compound; symmetry; method; spin-wave bandwidth (linear response) [meV]; Weiss constant θ from linear-response Jij [K]; magnon velocity vm calculated by the linear-response method [km s⁻¹]
copper iron sulfide (CuFe₂S₃); Cc; r2SCAN linear response; 229; -794; 60.7